Q: What does r²SCAN give for the Sn<sub>Bi</sub> defect in Pt<sub>5</sub>GaBi in P4/mmm (sublattice concentration 1/4)?
A: The lattice constant a is 3.961 Å, the lattice constant c is 7.712 Å, the mean distance from the doped site to its 8 nearest neighbours is 2.753 Å and the change in volume per atom is -0.994 %.

Q: What does r²SCAN give for CaZnIn<sub>4</sub> in Cmcm?
A: The lattice constant a is 4.506 Å, the lattice constant b is 17.46 Å, the lattice constant c is 7.485 Å, the density is 6.369 g/cm³, the mean distance to the nearest neighbour is 2.912 Å and the shortest distance between two atoms is 2.744 Å.

Task: estimate the r²SCAN result for the Ga<sub>Zn</sub> defect (site 1 of 5) in zeta phase FeZn<sub>13</sub> (3.85% Ga substitution).
Answer: lattice constant a 10.62 Å, lattice constant b 7.573 Å, lattice constant c 4.934 Å, mean distance from the doped site to its 12 nearest neighbours 2.680 Å and change in volume per atom 0.230 %

Q: What does GGA-PBEsol give for Mg<sub>2</sub>CoAs<sub>2</sub>O<sub>8</sub> in P-1?
A: The lattice constant a is 5.131 Å, the lattice constant b is 5.300 Å, the lattice constant c is 6.637 Å, the density is 4.060 g/cm³, the mean distance to the nearest neighbour is 1.768 Å and the mean distance from Mg to its 5 nearest neighbours is 2.037 Å.

Q: What does GGA-PBEsol give for ScAl<sub>2</sub>Si<sub>2</sub> in P-3m1?
A: The lattice constant a is 4.118 Å and the lattice constant c is 6.167 Å.

Task: estimate the HSE06 result for Ge<sub>2</sub>TeS<sub>2</sub> in Cc.
Answer: lattice constant a 9.438 Å, lattice constant b 14.82 Å and lattice constant c 6.872 Å

Task: estimate the r²SCAN result for Hf<sub>4</sub>VC<sub>5</sub> in I4/mmm.
Answer: lattice constant a 3.234 Å and lattice constant c 22.65 Å

Task: estimate the r²SCAN result for the Zr<sub>Hf</sub> defect in YHfB<sub>4</sub> in P-3m1 (sublattice concentration 1/9).
Answer: lattice constant a 3.202 Å, lattice constant c 7.394 Å, mean distance from the doped site to its 12 nearest neighbours 2.529 Å and change in volume per atom 0.235 %

Task: estimate the r²SCAN result for Ga3P2As in P63mc.
Answer: lattice constant a 3.893 Å and lattice constant c 19.26 Å

Q: What does r²SCAN give for the Si<sub>C</sub> defect in Mo<sub>2</sub>GaC MAX phase (sublattice concentration 1/8)?
A: The lattice constant a is 3.112 Å, the lattice constant c is 13.01 Å, the mean distance from the doped site to its 6 nearest neighbours is 2.344 Å and the change in volume per atom is 3.022 %.

Task: estimate the r²SCAN result for Ti<sub>2</sub>VB<sub>2</sub> in P4/mbm.
Answer: lattice constant a 5.931 Å and lattice constant c 3.160 Å

Q: What does r²SCAN+D3(BJ) give for Ti substituting for Ta (site 1 of 2) in 6R-TaS2 in R3m (1 in 8)?
A: The lattice constant a is 3.345 Å, the lattice constant c is 35.69 Å, the mean distance from the doped site to its 6 nearest neighbours is 2.427 Å and the change in volume per atom is 0.012 %.

Q: What does r²SCAN give for the Zn<sub>Ga</sub> defect (6-fold site) in a sheet of Ga<sub>2</sub>S<sub>3</sub> (sublattice concentration 1/16)?
A: The lattice constant a is 3.615 Å, the lattice constant b is 5.979 Å, the height between the outermost atoms is 6.940 Å, the mean distance from the doped site to its 6 nearest neighbours is 2.538 Å and the change in area per atom is -0.165 %.

Q: What does r²SCAN give for YGa<sub>3</sub>Al<sub>2</sub> in P-3m1?
A: The lattice constant a is 4.520 Å and the lattice constant c is 6.261 Å.

Task: estimate the GGA-PBEsol result for Co<sub>2</sub>Ni<sub>2</sub>Cu<sub>3</sub> in C2/m.
Answer: lattice constant a 4.277 Å, lattice constant b 2.471 Å, lattice constant c 14.34 Å, density 9.375 g/cm³, mean distance to the nearest neighbour 2.443 Å and mean distance from Co to its 12 nearest neighbours 2.470 Å

Task: estimate the HSE06 result for ZrSi<sub>2</sub>O<sub>6</sub> in C2/c.
Answer: lattice constant a 9.917 Å, lattice constant b 9.189 Å, lattice constant c 5.384 Å, density 3.487 g/cm³, mean distance to the nearest neighbour 1.660 Å and β of the conventional cell 109.1 °

Task: estimate the GGA-PBEsol result for Fe<sub>3</sub>Ir in R-3m.
Answer: lattice constant a 8.151 Å, lattice constant c 2.566 Å, density 12.14 g/cm³, mean distance to the nearest neighbour 2.504 Å and shortest distance between two atoms 2.504 Å

Q: What does HSE06 give for the Rh<sub>Ca</sub> defect in PbCl2-type CaF<sub>2</sub> (sublattice concentration 1/8)?
A: The lattice constant a is 5.950 Å, the lattice constant b is 3.604 Å, the lattice constant c is 7.029 Å, the mean distance from the doped site to its 7 nearest neighbours is 2.296 Å and the change in volume per atom is -0.072 %.

Task: estimate the r²SCAN+D3(BJ) result for Zr<sub>2</sub>Sn<sub>2</sub>S<sub>5</sub>Se<sub>3</sub> in P3m1.
Answer: lattice constant a 3.723 Å and lattice constant c 24.02 Å

Q: What does r²SCAN give for the Te<sub>As</sub> defect (site 6 of 6) in GaAl<sub>3</sub>B<sub>2</sub>As<sub>6</sub> in P3m1 (sublattice concentration 1/18)?
A: The lattice constant a is 3.833 Å, the lattice constant c is 18.94 Å, the mean distance from the doped site to its nearest neighbour is 2.284 Å and the change in volume per atom is 1.456 %.

Task: estimate the r²SCAN result for the Cd<sub>Sn</sub> defect in stannite-type Cu<sub>2</sub>HgSnS<sub>4</sub> (sublattice concentration 1/5).
Answer: lattice constant a 5.565 Å, lattice constant c 11.01 Å, mean distance from the doped site to its 4 nearest neighbours 2.518 Å and change in volume per atom -0.108 %

Task: estimate the r²SCAN result for the Bi<sub>Ni</sub> defect in B20 NiSi in P2<sub>1</sub>3 (sublattice concentration 1/16).
Answer: lattice constant a 4.656 Å, mean distance from the doped site to its 7 nearest neighbours 2.831 Å and change in volume per atom 10.11 %

Q: What does GGA-PBEsol give for VMnNi<sub>14</sub> in P4/mmm?
A: The lattice constant a is 4.924 Å and the lattice constant c is 6.953 Å.

Q: What does GGA-PBEsol give for Rh<sub>2</sub>Ni<sub>2</sub>Cu<sub>3</sub> in C2/m?
A: The lattice constant a is 4.473 Å, the lattice constant b is 2.585 Å, the lattice constant c is 14.51 Å, the density is 10.23 g/cm³, the mean distance to the nearest neighbour is 2.504 Å and the mean distance from Rh to its 12 nearest neighbours is 2.585 Å.